Calculated properties

Q: What does r²SCAN give for (111) cleavage through a layer of substitutional Zr on Ir sites in iridium (Fm3̄m) (Zr areal density 3.91 nm⁻², i.e. 1 per 4 in-plane primitive cells, uncharged cell, interlayer spacing 2.22 Å at the cut)?
A: The unrelaxed cleavage energy at full separation is 5.112 J m-2.